1. HfO2/GaN(0001) interface with a nearby nitrogen vacancy, 1.5 Å into the GaN from interface 1, the Ga face, (0001), of GaN against HfO2, total charge +1, reaction: the N vacancy + H2 → 2 H on its cations: HSE06 (remark: one path at one site in one model; a doubtful saddle; may include a change elsewhere in the stack; no saddle lies above both ends; more than one step, with one saddle converged; the path dips below its end; not checked against measurements) back-reaction barrier, E_b,rev 1.94 eV
2. α-aluminium oxide [R-3c], Hf–H defect pair (Hf(Al)–H(i)), total magnetic moment 0 μB for q = +2 and 1 μB for q = +1, metastable configuration at q = +2: r2SCAN (remark: one charge is never the lowest (negative U); the pair isn't bound at some charges) mass-weighted displacement ΔQ between charge states +2 and +1 2.33 amu^½ Å, largest atom displacement on changing charge state, +2/+1 1.11 Å